Calculated properties

Q: What does r²SCAN give for interstitial O at the coincidence interface of tetragonal MoSi2(110) with Ti(0001) (one solute per 0.71 nm² of interface, lattice-matched at 4:9 surface cells with a 0.1° twist, mismatch strain of 2.8% and 2.5% taken up by Ti) (remark: not checked against measurements; an idealized interface, with no sites tried inside the Ti; the conductor would break within itself first)?
A: The free-surface segregation energy from an interstitial site in bulk MoSi2 (negative if bound) (solute on the Ti fracture surface) is -7.36 eV.

Q: What does r²SCAN give for N interstitial at the coincidence-site-lattice interface between tetragonal MoSi2(110) and Ti-terminated TiN(111) (areal solute density 1/0.71 nm⁻², commensurate 4:9 surface cells, θ = 0.1°, ε(TiN) = 0.9%, 0.6%) (remark: not checked against measurements; an idealized interface, with no sites tried inside the TiN; the conductor would break within itself first)?
A: The ΔEFS of an interstitial solute, bulk MoSi2 site to MoSi2 fracture surface (negative if bound) is -4.69 eV.

Task: estimate the r²SCAN result for the O interstitial at the coincidence-lattice interface between tetragonal MoSi2(110) and Si-terminated 3C-SiC(111) (areal solute density 1/0.71 nm⁻², commensurate 4:9 surface cells, θ = 0.1°, ε(SiC) = -2%, -2.3%) (remark: not checked against measurements; an idealized interface, with no sites tried inside the SiC).
Answer: ΔEFS of an interstitial solute, bulk MoSi2 site to MoSi2 fracture surface (negative if bound) -4.78 eV

Q: What does r2SCAN+rVV10 give for interstitial N at the coincidence interface of tetragonal MoSi2(110) with two sheets of graphene (1 solute per 0.71 nm², 4:13 surface-cell coincidence, twist 13.9°, graphene strain 2.1% and 1.8%) (remark: not checked against measurements; an idealized interface, with no sites tried inside the graphene)?
A: The free-surface segregation energy from an interstitial site in bulk MoSi2 (negative if bound) (solute on the graphene fracture surface) is 1.14 eV.

Q: What does r²SCAN give for interstitial C at the coincidence interface of tetragonal MoSi2(110) with N-terminated WC-type TaN(0001) (one solute atom per 0.71 nm², matched at 4:9 surface cells, rotated by 0.1°, TaN strained by 2.8% and 2.5%) (remark: not checked against measurements; an idealized interface, with no sites tried inside the TaN; the fracture surfaces are metastable; the host has moments that may be an artifact)?
A: The E_seg,FS (interstitial site in bulk MoSi2, solute on the TaN fracture surface, negative if favourable) is -2.68 eV.